Computed values

crystal & symmetry & system & theory & remark & calculated largest Eg near the Fermi energy [eV] \\
\hline
monoclinic K2PtS2 & C2/m & Cu-for-Pt substitution, 1 in 7 & HSEsol & doubtful & 1.622 \\